4H-silicon carbide, Ga incorporated on the C sublattice, 4H polytype, hexagonal (h) C site, neutral, 1 unpaired electron by hybrid DFT (HSE06) (remark: rough, as its electronic state depends on the k-points) → shortest Ga–Si interatomic distance 2.15 angstrom, Ga–Si stretching force constant for the nearest Si atom 16.7 eV/Å², distance between Ga and its 2nd closest neighboring Si atom 2.16 angstrom, Ga–Si stretching force constant for the 2nd nearest Si atom 14.1 eV/Å², gallium–silicon separation for the 3rd to 4th closest neighbouring silicon atoms 2.17 angstrom, Ga–Si bond-stretching force constant k (3rd–4th closest Si atoms) 13.1 eV/Å²